With HSE06 with spin–orbit coupling, we obtain for InAs0.875Sb0.125/AlSb on InAs0.875Sb0.125(110) a conduction band lineup (AlSb measured from InAs<sub>0.875</sub>Sb<sub>0.125</sub>) of 1.44 eV, a valence band lineup (InAs<sub>0.875</sub>Sb<sub>0.125</sub> measured from AlSb) of -0.0694 eV, a theoretical band gap of InAs<sub>0.875</sub>Sb<sub>0.125</sub> of 0.129 eV and a theoretical band gap of AlSb of 1.50 eV.

With HSE06 with spin–orbit coupling, we obtain for the In<sub>0.125</sub>Ga<sub>0.875</sub>As/Al<sub>0.5</sub>Ga<sub>0.5</sub>As<sub>0.75</sub>Sb<sub>0.25</sub> heterojunction on GaAs(001) a conduction band lineup (Al<sub>0.5</sub>Ga<sub>0.5</sub>As<sub>0.75</sub>Sb<sub>0.25</sub> measured from In<sub>0.125</sub>Ga<sub>0.875</sub>As) of 0.449 eV, a valence band lineup (In<sub>0.125</sub>Ga<sub>0.875</sub>As measured from Al<sub>0.5</sub>Ga<sub>0.5</sub>As<sub>0.75</sub>Sb<sub>0.25</sub>) of -0.0938 eV, a theoretical band gap of In<sub>0.125</sub>Ga<sub>0.875</sub>As of 1.09 eV and a theoretical band gap of Al<sub>0.5</sub>Ga<sub>0.5</sub>As<sub>0.75</sub>Sb<sub>0.25</sub> of 1.44 eV.

Calculations on GaAs0.1875Sb0.8125/AlAs on In0.36Ga0.64As(110) with HSE06 with spin–orbit coupling yield a conduction band lineup (AlAs measured from GaAs<sub>0.1875</sub>Sb<sub>0.8125</sub>) of 0.0781 eV, a valence band lineup (GaAs<sub>0.1875</sub>Sb<sub>0.8125</sub> measured from AlAs) of 1.31 eV, a theoretical band gap of GaAs<sub>0.1875</sub>Sb<sub>0.8125</sub> of 0.487 eV and a theoretical band gap of AlAs of 1.87 eV.

Calculations on the InAs<sub>0.3125</sub>P<sub>0.6875</sub>/InAs heterojunction on InP(001) with HSE06 with spin–orbit coupling yield a conduction band lineup (InAs measured from InAs<sub>0.3125</sub>P<sub>0.6875</sub>) of -0.326 eV, a valence band lineup (InAs<sub>0.3125</sub>P<sub>0.6875</sub> measured from InAs) of -0.375 eV, a theoretical band gap of InAs<sub>0.3125</sub>P<sub>0.6875</sub> of 1.02 eV and a theoretical band gap of InAs of 0.319 eV.

With a dielectric-dependent hybrid with spin–orbit coupling, we obtain for the β-Al<sub>0.25</sub>In<sub>0.25</sub>Ga<sub>1.5</sub>O<sub>3</sub>/β-Ga<sub>2</sub>O<sub>3</sub> heterojunction on β-Ga<sub>2</sub>O<sub>3</sub>(010) a conduction band lineup (β-Ga<sub>2</sub>O<sub>3</sub> measured from β-Al<sub>0.25</sub>In<sub>0.25</sub>Ga<sub>1.5</sub>O<sub>3</sub>) of -0.00390 eV, a theoretical band gap of β-Al<sub>0.25</sub>In<sub>0.25</sub>Ga<sub>1.5</sub>O<sub>3</sub> of 5.02 eV and a theoretical band gap of β-Ga<sub>2</sub>O<sub>3</sub> of 5.04 eV.

With HSE06 with spin–orbit coupling, we obtain for the GaSb/InAs<sub>0.0625</sub>P<sub>0.9375</sub> heterojunction on InAs<sub>0.0625</sub>P<sub>0.9375</sub>(001) a conduction band lineup (InAs<sub>0.0625</sub>P<sub>0.9375</sub> measured from GaSb) of -0.568 eV, a valence band lineup (GaSb measured from InAs<sub>0.0625</sub>P<sub>0.9375</sub>) of 1.22 eV, a theoretical band gap of GaSb of 0.658 eV and a theoretical band gap of InAs<sub>0.0625</sub>P<sub>0.9375</sub> of 1.30 eV.

Calculations on the InAs<sub>0.1875</sub>P<sub>0.8125</sub>/In<sub>0.375</sub>Al<sub>0.625</sub>As<sub>0.75</sub>P<sub>0.25</sub> heterojunction on InP(001) with HSE06 with spin–orbit coupling yield a conduction band lineup (In<sub>0.375</sub>Al<sub>0.625</sub>As<sub>0.75</sub>P<sub>0.25</sub> measured from InAs<sub>0.1875</sub>P<sub>0.8125</sub>) of 0.587 eV, a valence band lineup (InAs<sub>0.1875</sub>P<sub>0.8125</sub> measured from In<sub>0.375</sub>Al<sub>0.625</sub>As<sub>0.75</sub>P<sub>0.25</sub>) of -0.00210 eV, a theoretical band gap of InAs<sub>0.1875</sub>P<sub>0.8125</sub> of 1.17 eV and a theoretical band gap of In<sub>0.375</sub>Al<sub>0.625</sub>As<sub>0.75</sub>P<sub>0.25</sub> of 1.75 eV.

Calculations on the PbHf<sub>0.25</sub>Ti<sub>0.75</sub>O<sub>3</sub>/CaSnO<sub>3</sub> heterojunction on BaHf<sub>0.25</sub>Ti<sub>0.75</sub>O<sub>3</sub>(001) with a dielectric-dependent hybrid with spin–orbit coupling (remark: this method failed a lab check: barrier for electrons) yield a conduction band lineup (CaSnO<sub>3</sub> measured from PbHf<sub>0.25</sub>Ti<sub>0.75</sub>O<sub>3</sub>) of 0.376 eV.

Calculations on the Zn<sub>0.625</sub>Cd<sub>0.375</sub>Se/MgS<sub>0.5625</sub>Se<sub>0.4375</sub> heterojunction on Zn<sub>0.75</sub>Cd<sub>0.25</sub>Se(001) with HSE06 with spin–orbit coupling yield a conduction band lineup (MgS<sub>0.5625</sub>Se<sub>0.4375</sub> measured from Zn<sub>0.625</sub>Cd<sub>0.375</sub>Se) of 0.878 eV, a valence band lineup (Zn<sub>0.625</sub>Cd<sub>0.375</sub>Se measured from MgS<sub>0.5625</sub>Se<sub>0.4375</sub>) of 1.17 eV, a theoretical band gap of Zn<sub>0.625</sub>Cd<sub>0.375</sub>Se of 1.84 eV and a theoretical band gap of MgS<sub>0.5625</sub>Se<sub>0.4375</sub> of 3.89 eV.

Calculations on the GaAs<sub>0.25</sub>Sb<sub>0.75</sub>/In<sub>0.3125</sub>Al<sub>0.6875</sub>As heterojunction on In<sub>0.28</sub>Al<sub>0.72</sub>As(001) with HSE06 with spin–orbit coupling yield a conduction band lineup (In<sub>0.3125</sub>Al<sub>0.6875</sub>As measured from GaAs<sub>0.25</sub>Sb<sub>0.75</sub>) of 0.0930 eV, a valence band lineup (GaAs<sub>0.25</sub>Sb<sub>0.75</sub> measured from In<sub>0.3125</sub>Al<sub>0.6875</sub>As) of 1.10 eV, a theoretical band gap of GaAs<sub>0.25</sub>Sb<sub>0.75</sub> of 0.695 eV and a theoretical band gap of In<sub>0.3125</sub>Al<sub>0.6875</sub>As of 1.89 eV.

With HSE06 with spin–orbit coupling, we obtain for In0.4375Ga0.5625As/AlAs on In0.125Al0.875As(001) a conduction band lineup (AlAs measured from In<sub>0.4375</sub>Ga<sub>0.5625</sub>As) of 0.500 eV, a valence band lineup (In<sub>0.4375</sub>Ga<sub>0.5625</sub>As measured from AlAs) of 0.649 eV, a theoretical band gap of In<sub>0.4375</sub>Ga<sub>0.5625</sub>As of 0.764 eV and a theoretical band gap of AlAs of 1.91 eV.

Calculations on the In<sub>0.6875</sub>Ga<sub>0.3125</sub>As/In<sub>0.125</sub>Al<sub>0.3125</sub>Ga<sub>0.5625</sub>As<sub>0.5625</sub>Sb<sub>0.4375</sub> heterojunction on In<sub>0.25</sub>Ga<sub>0.75</sub>As(001) with HSE06 with spin–orbit coupling yield a conduction band lineup (In<sub>0.125</sub>Al<sub>0.3125</sub>Ga<sub>0.5625</sub>As<sub>0.5625</sub>Sb<sub>0.4375</sub> measured from In<sub>0.6875</sub>Ga<sub>0.3125</sub>As) of 0.810 eV, a valence band lineup (In<sub>0.6875</sub>Ga<sub>0.3125</sub>As measured from In<sub>0.125</sub>Al<sub>0.3125</sub>Ga<sub>0.5625</sub>As<sub>0.5625</sub>Sb<sub>0.4375</sub>) of -0.226 eV, a theoretical band gap of In<sub>0.6875</sub>Ga<sub>0.3125</sub>As of 0.505 eV and a theoretical band gap of In<sub>0.125</sub>Al<sub>0.3125</sub>Ga<sub>0.5625</sub>As<sub>0.5625</sub>Sb<sub>0.4375</sub> of 1.09 eV.

Calculations on In0.25Ga0.75As0.75Sb0.25/Al0.75Ga0.25As0.375Sb0.625 on InP(001) with HSE06 with spin–orbit coupling yield a conduction band lineup (Al<sub>0.75</sub>Ga<sub>0.25</sub>As<sub>0.375</sub>Sb<sub>0.625</sub> measured from In<sub>0.25</sub>Ga<sub>0.75</sub>As<sub>0.75</sub>Sb<sub>0.25</sub>) of 0.784 eV, a valence band lineup (In<sub>0.25</sub>Ga<sub>0.75</sub>As<sub>0.75</sub>Sb<sub>0.25</sub> measured from Al<sub>0.75</sub>Ga<sub>0.25</sub>As<sub>0.375</sub>Sb<sub>0.625</sub>) of 0.0912 eV, a theoretical band gap of In<sub>0.25</sub>Ga<sub>0.75</sub>As<sub>0.75</sub>Sb<sub>0.25</sub> of 0.534 eV and a theoretical band gap of Al<sub>0.75</sub>Ga<sub>0.25</sub>As<sub>0.375</sub>Sb<sub>0.625</sub> of 1.41 eV.

With HSE06 with spin–orbit coupling, we obtain for In0.4375Ga0.5625As0.9375Sb0.0625/AlAs0.3125Sb0.6875 on InP(001) a conduction band lineup (AlAs<sub>0.3125</sub>Sb<sub>0.6875</sub> measured from In<sub>0.4375</sub>Ga<sub>0.5625</sub>As<sub>0.9375</sub>Sb<sub>0.0625</sub>) of 0.884 eV, a valence band lineup (In<sub>0.4375</sub>Ga<sub>0.5625</sub>As<sub>0.9375</sub>Sb<sub>0.0625</sub> measured from AlAs<sub>0.3125</sub>Sb<sub>0.6875</sub>) of -0.0996 eV, a theoretical band gap of In<sub>0.4375</sub>Ga<sub>0.5625</sub>As<sub>0.9375</sub>Sb<sub>0.0625</sub> of 0.539 eV and a theoretical band gap of AlAs<sub>0.3125</sub>Sb<sub>0.6875</sub> of 1.32 eV.

With HSE06 with spin–orbit coupling, we obtain for the Ge/Si heterojunction on Si(110) a conduction band lineup (Si measured from Ge) of -0.144 eV, a valence band lineup (Ge measured from Si) of 1.09 eV, a theoretical band gap of Ge of 0.173 eV and a theoretical band gap of Si of 1.12 eV. When the interface of Si with Ge is measured, the conduction band offset is 0.222 eV (in size, 298 K, n-Ge on p-Si heterojunction, capacitance-voltage) and the valence band offset is 0.83 eV (Ge's edge is the higher, (100) face, pseudomorphic, strained Ge on Si substrate, X-ray photoelectron spectroscopy).

With HSE06 with spin–orbit coupling, we obtain for the In<sub>0.875</sub>Ga<sub>0.125</sub>As/Al<sub>0.25</sub>Ga<sub>0.75</sub>As<sub>0.0625</sub>Sb<sub>0.9375</sub> heterojunction on InP(001) a conduction band lineup (Al<sub>0.25</sub>Ga<sub>0.75</sub>As<sub>0.0625</sub>Sb<sub>0.9375</sub> measured from In<sub>0.875</sub>Ga<sub>0.125</sub>As) of 1.08 eV, a valence band lineup (In<sub>0.875</sub>Ga<sub>0.125</sub>As measured from Al<sub>0.25</sub>Ga<sub>0.75</sub>As<sub>0.0625</sub>Sb<sub>0.9375</sub>) of -0.588 eV, a theoretical band gap of In<sub>0.875</sub>Ga<sub>0.125</sub>As of 0.369 eV and a theoretical band gap of Al<sub>0.25</sub>Ga<sub>0.75</sub>As<sub>0.0625</sub>Sb<sub>0.9375</sub> of 0.857 eV.

With HSE06 with spin–orbit coupling, we obtain for the GaAs<sub>0.5625</sub>Sb<sub>0.4375</sub>/AlAs heterojunction on In<sub>0.3125</sub>Ga<sub>0.6875</sub>As(001) a conduction band lineup (AlAs measured from GaAs<sub>0.5625</sub>Sb<sub>0.4375</sub>) of 0.0538 eV, a valence band lineup (GaAs<sub>0.5625</sub>Sb<sub>0.4375</sub> measured from AlAs) of 0.946 eV, a theoretical band gap of GaAs<sub>0.5625</sub>Sb<sub>0.4375</sub> of 0.798 eV and a theoretical band gap of AlAs of 1.80 eV.

Calculations on the Hg<sub>0.6875</sub>Cd<sub>0.3125</sub>Te/Hg<sub>0.3125</sub>Zn<sub>0.5625</sub>Cd<sub>0.125</sub>Te heterojunction on CdTe(001) with HSE06 with spin–orbit coupling yield a conduction band lineup (Hg<sub>0.3125</sub>Zn<sub>0.5625</sub>Cd<sub>0.125</sub>Te measured from Hg<sub>0.6875</sub>Cd<sub>0.3125</sub>Te) of 0.596 eV, a valence band lineup (Hg<sub>0.6875</sub>Cd<sub>0.3125</sub>Te measured from Hg<sub>0.3125</sub>Zn<sub>0.5625</sub>Cd<sub>0.125</sub>Te) of 0.0657 eV, a theoretical band gap of Hg<sub>0.6875</sub>Cd<sub>0.3125</sub>Te of 0.105 eV and a theoretical band gap of Hg<sub>0.3125</sub>Zn<sub>0.5625</sub>Cd<sub>0.125</sub>Te of 0.767 eV.

Calculations on the Hg<sub>0.0625</sub>Zn<sub>0.9375</sub>Te/MgS<sub>0.9375</sub>Se<sub>0.0625</sub> heterojunction on InP(110) with HSE06 with spin–orbit coupling yield a conduction band lineup (MgS<sub>0.9375</sub>Se<sub>0.0625</sub> measured from Hg<sub>0.0625</sub>Zn<sub>0.9375</sub>Te) of -0.328 eV, a valence band lineup (Hg<sub>0.0625</sub>Zn<sub>0.9375</sub>Te measured from MgS<sub>0.9375</sub>Se<sub>0.0625</sub>) of 2.32 eV, a theoretical band gap of Hg<sub>0.0625</sub>Zn<sub>0.9375</sub>Te of 1.78 eV and a theoretical band gap of MgS<sub>0.9375</sub>Se<sub>0.0625</sub> of 3.78 eV.

Calculations on the In<sub>0.75</sub>Ga<sub>0.25</sub>As/In<sub>0.125</sub>Ga<sub>0.875</sub>As<sub>0.625</sub>Sb<sub>0.375</sub> heterojunction on InP(001) with HSE06 with spin–orbit coupling yield a conduction band lineup (In<sub>0.125</sub>Ga<sub>0.875</sub>As<sub>0.625</sub>Sb<sub>0.375</sub> measured from In<sub>0.75</sub>Ga<sub>0.25</sub>As) of 0.419 eV, a valence band lineup (In<sub>0.75</sub>Ga<sub>0.25</sub>As measured from In<sub>0.125</sub>Ga<sub>0.875</sub>As<sub>0.625</sub>Sb<sub>0.375</sub>) of -0.271 eV, a theoretical band gap of In<sub>0.75</sub>Ga<sub>0.25</sub>As of 0.448 eV and a theoretical band gap of In<sub>0.125</sub>Ga<sub>0.875</sub>As<sub>0.625</sub>Sb<sub>0.375</sub> of 0.596 eV.

Calculations on the Al<sub>0.0625</sub>Ga<sub>0.9375</sub>As<sub>0.4375</sub>Sb<sub>0.5625</sub>/In<sub>0.4375</sub>Al<sub>0.0625</sub>Ga<sub>0.5</sub>As<sub>0.875</sub>Sb<sub>0.125</sub> heterojunction on InP(001) with HSE06 with spin–orbit coupling yield a conduction band lineup (In<sub>0.4375</sub>Al<sub>0.0625</sub>Ga<sub>0.5</sub>As<sub>0.875</sub>Sb<sub>0.125</sub> measured from Al<sub>0.0625</sub>Ga<sub>0.9375</sub>As<sub>0.4375</sub>Sb<sub>0.5625</sub>) of -0.479 eV, a valence band lineup (Al<sub>0.0625</sub>Ga<sub>0.9375</sub>As<sub>0.4375</sub>Sb<sub>0.5625</sub> measured from In<sub>0.4375</sub>Al<sub>0.0625</sub>Ga<sub>0.5</sub>As<sub>0.875</sub>Sb<sub>0.125</sub>) of 0.287 eV, a theoretical band gap of Al<sub>0.0625</sub>Ga<sub>0.9375</sub>As<sub>0.4375</sub>Sb<sub>0.5625</sub> of 0.777 eV and a theoretical band gap of In<sub>0.4375</sub>Al<sub>0.0625</sub>Ga<sub>0.5</sub>As<sub>0.875</sub>Sb<sub>0.125</sub> of 0.585 eV.

Calculations on the In<sub>0.75</sub>Ga<sub>0.25</sub>As/In<sub>0.3125</sub>Al<sub>0.6875</sub>As<sub>0.5</sub>P<sub>0.5</sub> heterojunction on InP(001) with HSE06 with spin–orbit coupling yield a conduction band lineup (In<sub>0.3125</sub>Al<sub>0.6875</sub>As<sub>0.5</sub>P<sub>0.5</sub> measured from In<sub>0.75</sub>Ga<sub>0.25</sub>As) of 0.787 eV, a valence band lineup (In<sub>0.75</sub>Ga<sub>0.25</sub>As measured from In<sub>0.3125</sub>Al<sub>0.6875</sub>As<sub>0.5</sub>P<sub>0.5</sub>) of 0.439 eV, a theoretical band gap of In<sub>0.75</sub>Ga<sub>0.25</sub>As of 0.448 eV and a theoretical band gap of In<sub>0.3125</sub>Al<sub>0.6875</sub>As<sub>0.5</sub>P<sub>0.5</sub> of 1.67 eV.

With a dielectric-dependent hybrid with spin–orbit coupling, we obtain for the La<sub>0.5</sub>Y<sub>0.5</sub>ScO<sub>3</sub>/Sr<sub>0.5</sub>Pb<sub>0.5</sub>HfO<sub>3</sub> heterojunction on Sr<sub>0.5</sub>Pb<sub>0.5</sub>HfO<sub>3</sub>(001) (remark: this method failed a lab check: barrier for electrons) a conduction band lineup (Sr<sub>0.5</sub>Pb<sub>0.5</sub>HfO<sub>3</sub> measured from La<sub>0.5</sub>Y<sub>0.5</sub>ScO<sub>3</sub>) of -1.16 eV.

Calculations on the In<sub>0.4375</sub>Ga<sub>0.5625</sub>As<sub>0.4375</sub>Sb<sub>0.5625</sub>/In<sub>0.1875</sub>Al<sub>0.6875</sub>Ga<sub>0.125</sub>As<sub>0.125</sub>Sb<sub>0.875</sub> heterojunction on InAs(001) with HSE06 with spin–orbit coupling yield a conduction band lineup (In<sub>0.1875</sub>Al<sub>0.6875</sub>Ga<sub>0.125</sub>As<sub>0.125</sub>Sb<sub>0.875</sub> measured from In<sub>0.4375</sub>Ga<sub>0.5625</sub>As<sub>0.4375</sub>Sb<sub>0.5625</sub>) of 0.922 eV, a valence band lineup (In<sub>0.4375</sub>Ga<sub>0.5625</sub>As<sub>0.4375</sub>Sb<sub>0.5625</sub> measured from In<sub>0.1875</sub>Al<sub>0.6875</sub>Ga<sub>0.125</sub>As<sub>0.125</sub>Sb<sub>0.875</sub>) of 0.113 eV, a theoretical band gap of In<sub>0.4375</sub>Ga<sub>0.5625</sub>As<sub>0.4375</sub>Sb<sub>0.5625</sub> of 0.307 eV and a theoretical band gap of In<sub>0.1875</sub>Al<sub>0.6875</sub>Ga<sub>0.125</sub>As<sub>0.125</sub>Sb<sub>0.875</sub> of 1.34 eV.

Calculations on the GaAs<sub>0.6875</sub>Sb<sub>0.3125</sub>/In<sub>0.0625</sub>Al<sub>0.875</sub>Ga<sub>0.0625</sub>As heterojunction on In<sub>0.0625</sub>Al<sub>0.9375</sub>As(001) with HSE06 with spin–orbit coupling yield a conduction band lineup (In<sub>0.0625</sub>Al<sub>0.875</sub>Ga<sub>0.0625</sub>As measured from GaAs<sub>0.6875</sub>Sb<sub>0.3125</sub>) of 0.143 eV, a valence band lineup (GaAs<sub>0.6875</sub>Sb<sub>0.3125</sub> measured from In<sub>0.0625</sub>Al<sub>0.875</sub>Ga<sub>0.0625</sub>As) of 0.938 eV, a theoretical band gap of GaAs<sub>0.6875</sub>Sb<sub>0.3125</sub> of 0.882 eV and a theoretical band gap of In<sub>0.0625</sub>Al<sub>0.875</sub>Ga<sub>0.0625</sub>As of 1.96 eV.

Calculations on the InAs<sub>0.9375</sub>Sb<sub>0.0625</sub>/In<sub>0.4375</sub>Ga<sub>0.5625</sub>Sb heterojunction on InAs(110) with HSE06 with spin–orbit coupling yield a conduction band lineup (In<sub>0.4375</sub>Ga<sub>0.5625</sub>Sb measured from InAs<sub>0.9375</sub>Sb<sub>0.0625</sub>) of 0.848 eV and a theoretical band gap of InAs<sub>0.9375</sub>Sb<sub>0.0625</sub> of 0.221 eV.

Calculations on In0.5Ga0.5As/In0.4375Al0.5625As0.9375Sb0.0625 on InP(001) with HSE06 with spin–orbit coupling yield a conduction band lineup (In<sub>0.4375</sub>Al<sub>0.5625</sub>As<sub>0.9375</sub>Sb<sub>0.0625</sub> measured from In<sub>0.5</sub>Ga<sub>0.5</sub>As) of 0.540 eV, a valence band lineup (In<sub>0.5</sub>Ga<sub>0.5</sub>As measured from In<sub>0.4375</sub>Al<sub>0.5625</sub>As<sub>0.9375</sub>Sb<sub>0.0625</sub>) of 0.181 eV, a theoretical band gap of In<sub>0.5</sub>Ga<sub>0.5</sub>As of 0.652 eV and a theoretical band gap of In<sub>0.4375</sub>Al<sub>0.5625</sub>As<sub>0.9375</sub>Sb<sub>0.0625</sub> of 1.37 eV.

With a dielectric-dependent hybrid with spin–orbit coupling, we obtain for the β-Al<sub>0.5</sub>In<sub>0.25</sub>Ga<sub>1.25</sub>O<sub>3</sub>/β-AlIn<sub>0.25</sub>Ga<sub>0.75</sub>O<sub>3</sub> heterojunction on β-Ga<sub>2</sub>O<sub>3</sub>(001) a conduction band lineup (β-AlIn<sub>0.25</sub>Ga<sub>0.75</sub>O<sub>3</sub> measured from β-Al<sub>0.5</sub>In<sub>0.25</sub>Ga<sub>1.25</sub>O<sub>3</sub>) of 0.348 eV, a theoretical band gap of β-Al<sub>0.5</sub>In<sub>0.25</sub>Ga<sub>1.25</sub>O<sub>3</sub> of 5.16 eV and a theoretical band gap of β-AlIn<sub>0.25</sub>Ga<sub>0.75</sub>O<sub>3</sub> of 5.71 eV.

With HSE06 with spin–orbit coupling, we obtain for the Al<sub>0.0625</sub>Ga<sub>0.9375</sub>As/GaAs<sub>0.5625</sub>Sb<sub>0.4375</sub> heterojunction on GaAs(001) a conduction band lineup (GaAs<sub>0.5625</sub>Sb<sub>0.4375</sub> measured from Al<sub>0.0625</sub>Ga<sub>0.9375</sub>As) of 0.117 eV, a valence band lineup (Al<sub>0.0625</sub>Ga<sub>0.9375</sub>As measured from GaAs<sub>0.5625</sub>Sb<sub>0.4375</sub>) of -0.625 eV, a theoretical band gap of Al<sub>0.0625</sub>Ga<sub>0.9375</sub>As of 1.37 eV and a theoretical band gap of GaAs<sub>0.5625</sub>Sb<sub>0.4375</sub> of 0.866 eV.

With a dielectric-dependent hybrid with spin–orbit coupling, we obtain for the NaTaO<sub>3</sub>/AgTaO<sub>3</sub> heterojunction on CaTiO<sub>3</sub>(001) (remark: this method failed a lab check: barrier for electrons) a conduction band lineup (AgTaO<sub>3</sub> measured from NaTaO<sub>3</sub>) of -0.317 eV.

With a dielectric-dependent hybrid with spin–orbit coupling, we obtain for NaSbO3/AgTaO3 on SrHf0.25Ti0.75O3(001) (remark: this method failed a lab check: barrier for electrons) a conduction band lineup (AgTaO<sub>3</sub> measured from NaSbO<sub>3</sub>) of 1.49 eV.

Calculations on the β-Al<sub>0.25</sub>In<sub>0.25</sub>Ga<sub>1.5</sub>O<sub>3</sub>/β-Al<sub>0.5</sub>In<sub>0.25</sub>Ga<sub>1.25</sub>O<sub>3</sub> heterojunction on β-Al<sub>0.25</sub>In<sub>0.25</sub>Ga<sub>1.5</sub>O<sub>3</sub>(010) with a dielectric-dependent hybrid with spin–orbit coupling yield a conduction band lineup (β-Al<sub>0.5</sub>In<sub>0.25</sub>Ga<sub>1.25</sub>O<sub>3</sub> measured from β-Al<sub>0.25</sub>In<sub>0.25</sub>Ga<sub>1.5</sub>O<sub>3</sub>) of 0.232 eV, a theoretical band gap of β-Al<sub>0.25</sub>In<sub>0.25</sub>Ga<sub>1.5</sub>O<sub>3</sub> of 4.94 eV and a theoretical band gap of β-Al<sub>0.5</sub>In<sub>0.25</sub>Ga<sub>1.25</sub>O<sub>3</sub> of 5.11 eV.